Calculated properties

r2SCAN ΔSCF on r2SCAN+rVV10 geometries predicts that a surface Mg atom (bonded to 4 O, and to F of the adsorbate; 0.1 Å below the adsorbate-free surface's top heavy atom) beside reacted hexafluorobutadiene (split into C4F5 (on Mg and O) and F (on Mg)) on clean (100) surface of MgO (at a coverage of 0.71/nm²) (remark: its lab check passed, but had no case like this; its calibration, in a metal, may not carry over; other products may be lower) has a core-level Mg 2p3/2 binding energy (from the vacuum level of the adsorbate-free surface, calibrated to one measured line) of 54.33 eV.